DFT results

r2SCAN meta-GGA run on NiPt2 [P-3m1] finished: interband contribution to ε_2 at 0.5 eV = 58, interband contribution to ε_2 at 0.75 eV = 72, interband contribution to ε_2 at 1 eV = 53, interband contribution to ε_2 at 1.25 eV = 49, interband contribution to ε_2 at 1.5 eV = 36, interband contribution to ε_2 at 2 eV = 24
r2SCAN meta-GGA run on Zr₃SnN₂ [P6₃/mmc, no. 194] finished: interband contribution to ε_2 at 0.5 eV = 44, interband contribution to ε_2 at 0.75 eV = 47, interband contribution to ε_2 at 1 eV = 38, interband contribution to ε_2 at 1.25 eV = 35, interband contribution to ε_2 at 1.5 eV = 39, interband contribution to ε_2 at 2 eV = 27
r2SCAN meta-GGA run on Nb₂MoRu [P4/mmm, no. 123] finished: interband contribution to ε_2 at 0.5 eV = 73, interband contribution to ε_2 at 0.75 eV = 55, interband contribution to ε_2 at 1 eV = 42, interband contribution to ε_2 at 1.25 eV = 42, interband contribution to ε_2 at 1.5 eV = 63, interband contribution to ε_2 at 2 eV = 37
r2SCAN meta-GGA run on Ca₅Pd₆Ag [Immm, no. 71] finished: interband contribution to ε_2 at 3 eV = 7.3, interband contribution to ε_2 at 5 eV = 4.2
r2SCAN+rVV10 run on RbBaAg2Te4 [I4mm] finished: interband contribution to ε_2 at 3 eV = 2.8, interband contribution to ε_2 at 5 eV = 8.0
r2SCAN meta-GGA run on Ba2RhPt3As4 [P-4m2] finished: interband contribution to ε_2 at 3 eV = 8.2, interband contribution to ε_2 at 5 eV = 7.7
r2SCAN meta-GGA run on Mg8NiSn2 [Immm] finished: interband contribution to ε_2 at 0.5 eV = 29, interband contribution to ε_2 at 0.75 eV = 32, interband contribution to ε_2 at 1 eV = 24, interband contribution to ε_2 at 1.25 eV = 30, interband contribution to ε_2 at 1.5 eV = 42, interband contribution to ε_2 at 2 eV = 43
r2SCAN meta-GGA run on Ba₃Zn₂In₂Sn₄ [P3̄m1, no. 164] finished: interband contribution to ε_2 at 3 eV = 15, interband contribution to ε_2 at 5 eV = 6.1
r2SCAN meta-GGA run on HfSb [P6₃/mmc, no. 194] finished: interband contribution to ε_2 at 0.5 eV = 33, interband contribution to ε_2 at 0.75 eV = 28, interband contribution to ε_2 at 1 eV = 22, interband contribution to ε_2 at 1.25 eV = 20, interband contribution to ε_2 at 1.5 eV = 16, interband contribution to ε_2 at 2 eV = 12
r2SCAN+rVV10 run on AsTe [I4/mmm, no. 139] finished: interband contribution to ε_2 at 0.5 eV = 97, interband contribution to ε_2 at 0.75 eV = 104, interband contribution to ε_2 at 1 eV = 47, interband contribution to ε_2 at 1.25 eV = 44, interband contribution to ε_2 at 1.5 eV = 30, interband contribution to ε_2 at 2 eV = 12
r2SCAN meta-GGA run on Sc₃PdAuIn₃ [P6̄, no. 174] finished: interband contribution to ε_2 at 3 eV = 13, interband contribution to ε_2 at 5 eV = 8.5
r2SCAN meta-GGA run on EuTl₂ [P6₃/mmc, no. 194] finished: interband contribution to ε_2 at 0.5 eV = 44, interband contribution to ε_2 at 0.75 eV = 29, interband contribution to ε_2 at 1 eV = 30, interband contribution to ε_2 at 1.25 eV = 32, interband contribution to ε_2 at 1.5 eV = 38, interband contribution to ε_2 at 2 eV = 36
r2SCAN meta-GGA run on BaPd [Pnma, no. 62] finished: interband contribution to ε_2 at 0.5 eV = 33, interband contribution to ε_2 at 0.75 eV = 33, interband contribution to ε_2 at 1 eV = 33, interband contribution to ε_2 at 1.25 eV = 21, interband contribution to ε_2 at 1.5 eV = 15, interband contribution to ε_2 at 2 eV = 11
r2SCAN meta-GGA run on SrAu₆Si₂ [P4/mmm, no. 123] finished: interband contribution to ε_2 at 0.5 eV = 36, interband contribution to ε_2 at 0.75 eV = 40, interband contribution to ε_2 at 1 eV = 29, interband contribution to ε_2 at 1.25 eV = 32, interband contribution to ε_2 at 1.5 eV = 27, interband contribution to ε_2 at 2 eV = 17
r2SCAN meta-GGA run on Sc₂Mg₂Ni [I4/mmm, no. 139] finished: interband contribution to ε_2 at 3 eV = 12, interband contribution to ε_2 at 5 eV = 5.3
r2SCAN+rVV10 run on mitrofanovite Pt3Te4 [R-3m] finished: interband contribution to ε_2 at 3 eV = 8.4, interband contribution to ε_2 at 5 eV = 6.8
r2SCAN meta-GGA run on NbCo₂Pd [P4/mmm, no. 123] finished: interband contribution to ε_2 at 3 eV = 29, interband contribution to ε_2 at 5 eV = 8.4
r2SCAN meta-GGA run on Ti₂NbFe₃ [P4/mmm, no. 123] finished: interband contribution to ε_2 at 3 eV = 20, interband contribution to ε_2 at 5 eV = 10
r2SCAN meta-GGA run on VMoRh₆ [P4/mmm, no. 123] finished: interband contribution to ε_2 at 0.5 eV = 37, interband contribution to ε_2 at 0.75 eV = 67, interband contribution to ε_2 at 1 eV = 97, interband contribution to ε_2 at 1.25 eV = 80, interband contribution to ε_2 at 1.5 eV = 66, interband contribution to ε_2 at 2 eV = 67
r2SCAN meta-GGA run on Ca₃Au₇Si₂ [P2/m, no. 10] finished: interband contribution to ε_2 at 3 eV = 8.5, interband contribution to ε_2 at 5 eV = 5.8
r2SCAN+U run on EuPuF₆ [R3̄m, no. 166] finished: interband contribution to ε_2 at 3 eV = 0.02, interband contribution to ε_2 at 5 eV = 0.22
r2SCAN meta-GGA run on CaV₂As₂ [I4/mmm, no. 139] finished: interband contribution to ε_2 at 3 eV = 9.9, interband contribution to ε_2 at 5 eV = 11
r2SCAN meta-GGA run on SrYAg₂ [P4/mmm, no. 123] finished: interband contribution to ε_2 at 3 eV = 6.9, interband contribution to ε_2 at 5 eV = 4.3
r2SCAN meta-GGA run on Ti4MoAu3 [P4/mmm] finished: interband contribution to ε_2 at 0.5 eV = 81, interband contribution to ε_2 at 0.75 eV = 41, interband contribution to ε_2 at 1 eV = 29, interband contribution to ε_2 at 1.25 eV = 24, interband contribution to ε_2 at 1.5 eV = 21, interband contribution to ε_2 at 2 eV = 21
r2SCAN meta-GGA run on ThMoB₄ [Cmmm, no. 65] finished: interband contribution to ε_2 at 0.5 eV = 30, interband contribution to ε_2 at 0.75 eV = 19, interband contribution to ε_2 at 1 eV = 20, interband contribution to ε_2 at 1.25 eV = 21, interband contribution to ε_2 at 1.5 eV = 20, interband contribution to ε_2 at 2 eV = 16
r2SCAN meta-GGA run on La₂Rh₃PtIn₂ [P3m1, no. 156] finished: interband contribution to ε_2 at 3 eV = 11, interband contribution to ε_2 at 5 eV = 8.1
r2SCAN meta-GGA run on HfPdAs [P6̄2m, no. 189] finished: interband contribution to ε_2 at 0.5 eV = 64, interband contribution to ε_2 at 0.75 eV = 24, interband contribution to ε_2 at 1 eV = 19, interband contribution to ε_2 at 1.25 eV = 21, interband contribution to ε_2 at 1.5 eV = 23, interband contribution to ε_2 at 2 eV = 15
r2SCAN+rVV10 run on La4Bi2SbP [P2/m] finished: interband contribution to ε_2 at 0.5 eV = 7.4, interband contribution to ε_2 at 0.75 eV = 13, interband contribution to ε_2 at 1 eV = 12, interband contribution to ε_2 at 1.25 eV = 12, interband contribution to ε_2 at 1.5 eV = 11, interband contribution to ε_2 at 2 eV = 7.4
r2SCAN meta-GGA run on CuPdIrS₄ [Imma, no. 74] finished: interband contribution to ε_2 at 0.5 eV = 18, interband contribution to ε_2 at 0.75 eV = 14, interband contribution to ε_2 at 1 eV = 13, interband contribution to ε_2 at 1.25 eV = 18, interband contribution to ε_2 at 1.5 eV = 19, interband contribution to ε_2 at 2 eV = 11
r2SCAN meta-GGA run on Mn₃GaC₂ [P6₃/mmc, no. 194] finished: interband contribution to ε_2 at 3 eV = 19, interband contribution to ε_2 at 5 eV = 12
r2SCAN meta-GGA run on CaAu₂Zn₆ [P4/mmm, no. 123] finished: interband contribution to ε_2 at 3 eV = 8.8, interband contribution to ε_2 at 5 eV = 2.8
r2SCAN meta-GGA run on Y₃Cu₃Ga₈ [Immm, no. 71] finished: interband contribution to ε_2 at 0.5 eV = 60, interband contribution to ε_2 at 0.75 eV = 38, interband contribution to ε_2 at 1 eV = 38, interband contribution to ε_2 at 1.25 eV = 40, interband contribution to ε_2 at 1.5 eV = 31, interband contribution to ε_2 at 2 eV = 28